DFT results

interstitial H near the interface of SiO₂ with GaN of either polarity (4.8 Å into the GaN from interface 2, the N face, (000-1), of GaN against SiO2, bonded to 1 N at charge +1, bonded to 3 Ga at charge -1, Fermi level at the VBM of GaN, against H2 molecules) was studied in HISS (remark: one site in one model; not checked against measurements), where its E_f (q = +1) equals -1.17 eV, its E_f (q = 0) equals 3.12 eV and its E_f (q = -1) equals 5.37 eV.
Within optB88-vdW//rev-vdW-DF2, MoO(C₆H₆) on Mo(110) (remark: the same calculation in rev-vdW-DF2 missed its lab check) is found to have a ΔE_form (ref. Mo(s), CH₄(g), H₂O(g), H₂(g)) of 3.31 eV.
Within optB88-vdW//rev-vdW-DF2, Si(CH₃)(OH) on Ru(0001) (remark: the same calculation in rev-vdW-DF2 missed its lab check) is found to have an E_form using CH₄, SiH₄, H₂O and H₂ gases as references of -2.23 eV.
Ni(CH2CCH2) adsorbed on Ni-terminated δ-Ni2Si(100) (axes b < a < c) was studied in rev-vdW-DF2 (remark: this method missed its lab check), where its formation energy relative to Ni(s), CH₄(g) and H₂(g) equals 2.90 eV.